DFT results

Formula & Symmetry & Method & Formation energy [eV/atom] \\
\hline
BAM (MgAlB$_{14}$) & - & r2SCAN meta-GGA & -0.10 \\
Sr5Ca6 & Immm & r2SCAN meta-GGA & 0.09 \\
Sr2PbPuO6 & P2_1/c & r2SCAN meta-GGA & -2.65 \\
Sb$_{2}$As & C2/m & r2SCAN+rVV10 & 0.07 \\